transition-state theory on ωB97M-V//r²SCAN+rVV10 gives the reaction OH* + Si(OH)(OtBu)3 → C12H27O4Si* + H2O (Si(OH)(OtBu)3 = tris(tert-butoxy)(hydroxy)silane) on SiOCH model surface of methylated a-SiO₂ (2.8 Si-CH₃/nm², 1.4 OH/nm²) (1.45 nm² cell, gas at 10 Pa) (remark: r2SCAN+rVV10 missed its lab check on sticking probabilities; one patch of a glass that a learned potential made; the slab may have a lower form; with estimated vibrations) a log k (base 10, k in s⁻¹) for the surface reaction from the adsorbed state at 250 °C of -2.0. transition-state theory on rev-vdW-DF2//r²SCAN+rVV10 gives the reaction Ru(cymene)(chd) → Ru(cymene)* + chd* (with further changes of bonds; Ru(cymene)(chd) = (1,3-cyclohexadiene)(p-cymene)ruthenium) on bare TiSi₂(001) in the C54 phase (1.57 nm² cell, gas at 10 Pa) (remark: this method missed its lab check on sticking probabilities; a higher saddle may lie on the way; the adsorbed molecule has a nearly broken bond; the slab has a lower form; with estimated vibrations) a log k (base 10, k in s⁻¹) for the surface reaction from the adsorbed state at 250 °C of 6.5. transition-state theory on optB88-vdW//r²SCAN+rVV10 predicts that the reaction HfCp(NMe2)3 → Hf(C5H5)(NMe2)2* + NMe2* (HfCp(NMe2)3 = (cyclopentadienyl)tris(dimethylamido)hafnium) at a full inhibitor layer of 3-hexyne (bound by hexyne → C6H9* + ½ H2; 3.2 per nm²), less one molecule per cell, on pristine Ru(0001) (1.57 nm² cell, gas at 10 Pa) (remark: not checked against measurements; with estimated vibrations) has a log k (base 10, k in s⁻¹) for the surface reaction from the adsorbed state at 250 °C of -16.9. transition-state theory on HSE06-D3(BJ)//r²SCAN+rVV10 gives the reaction [C2H3O2]* + MoCl5 → Cl* + [C2H3O2]MoCl4 at a full inhibitor layer of acetic acid (bound by AcOH + NH2* → C2H3O2* + NH3; 4.3 per nm²), less one molecule per cell, on amorphous Si3N4 with 4.3 NH2 and 4.3 NH per nm² (1.16 nm² cell, gas at 10 Pa) (remark: not checked against measurements; its edge-sharing tetrahedra may be unusually reactive; one patch of a glass that a learned potential made; the slab has a lower form; with estimated vibrations) a log k (base 10, k in s⁻¹) for the surface reaction from the adsorbed state at 400 °C of -4.5. transition-state theory on rev-vdW-DF2//r²SCAN+rVV10 predicts that the reaction Ru(dmbd)(CO)3 → Ru(CO)3* + dmbd* (Ru(dmbd)(CO)3 = tricarbonyl(2,3-dimethylbutadiene)ruthenium) at a full inhibitor layer of aniline (bound by aniline → C6H6N* + ½ H2; 4.5 per nm²) on bare TiN(100) (1.78 nm² cell, gas at 10 Pa) (remark: not checked against measurements; from a constrained structure, not a true saddle; its electronic state is in doubt; the inhibitors move aside, over an unknown barrier; with estimated vibrations) has a log k (base 10, k in s⁻¹) for the surface reaction from the adsorbed state at 250 °C of -48.1. transition-state theory on optB88-vdW//r²SCAN+rVV10 predicts that the reaction [C5H14NSi]* + AlMe3 → Me* + [C5H14NSi]AlMe2* (AlMe3 = trimethylaluminium) at a full inhibitor layer of (dimethylamino)trimethylsilane (bound by SiMe3(NMe2) → SiC5H14N* + ½ H2; 2.0 per nm²) on pristine W(110) (1.48 nm² cell, gas at 10 Pa) (remark: not checked against measurements; from a constrained structure, not a true saddle; with estimated vibrations) has a log k (base 10, k in s⁻¹) for the surface reaction from the adsorbed state at 250 °C of 9.3. transition-state theory on rev-vdW-DF2//r²SCAN+rVV10 predicts that the reaction [C5H7O2]* + HfI4 → I* + [C5H7O2]HfI3* at a full inhibitor layer of acetylacetone (enol) (bound by Hacac + OH* → C5H7O2* + H2O; 3.3 per nm²), less one molecule per cell, on amorphous HfO₂ surface with an OH density of 6.7 nm⁻² (1.19 nm² cell, gas at 10 Pa) (remark: not checked against measurements; from a constrained structure, not a true saddle; one patch of a glass that a learned potential made; the constraint may raise the top; with estimated vibrations) has a log k (base 10, k in s⁻¹) for the surface reaction from the adsorbed state at 250 °C of -5.1. transition-state theory on optB88-vdW//r²SCAN+rVV10 gives the reaction MoOF5* + H2 → MoHF5(OH)* on amorphous Al2O3 with 7.2 OH per nm², carrying the product of MoF6 → MoF5* + F* (with one of the surface's O pulled off it and onto the Mo in the product's settled form, so that the unit has no bond to the surface) (1.11 nm² cell, gas at 10 Pa) (remark: not checked against measurements; one patch of a glass that a learned potential made; the precursor's own reaction is doubtful; the slab has a lower form; with estimated vibrations) a log k (base 10, k in s⁻¹) for the surface reaction from the adsorbed state at 250 °C of -11.6.